Calculated properties

Formula; Symmetry; Method; Result
CuCo3(PO4)4; Pm; r2SCAN+U; formation energy -1.81 eV atom⁻¹
AgBiCr2O8; P-3m1, trigonal; r2SCAN; "hole effective mass in the ab plane 29 m_0; hole mass parallel to the c-axis 7.0 m_0"
C7H10S2; Fdd2; HSE06; "calculated minimum vertical gap between the valence and conduction bands 4.85 eV; calculated E_gap with SO coupling 4.74 eV"
PdCu2Au6; C2/m, monoclinic; r2SCAN; density of electronic states at εF 0.30 per eV per atom
CuTa2O6; Immm, orthorhombic; r2SCAN shifted to the HSE06 gap; "refractive index for 589 nm light polarised parallel to the a-axis 2.37; index of refraction for b-polarized light (589 nm) 2.14; refractive index along the c axis at 589 nm 2.15"
TaIrAu; Imm2, orthorhombic; r2SCAN; "distance between the nearest tantalum and iridium atoms 2.74 Å; distance between the nearest iridium and gold atoms 2.80 Å"
Pa3N4Se; P4/mmm; HSE06; calculated single-spin-channel band gap 2.47 eV
Ba5PdP; P21/m; r2SCAN+rVV10; "occupation n_5p per Ba atom 6.0; occupied Ba 5p band center relative to the Fermi level -14.32 eV; occupation n_4d per Pd atom 9.7; occupied Pd 4d band center relative to the Fermi level -2.77 eV; occupation n_3p per P atom 5.0; occupied P 3p band center relative to the Fermi level -1.97 eV"